Simulation summary

Sc17GaMo3O36 (P1) was studied in r²SCANh, where its calculated bandgap equals 3.6 eV.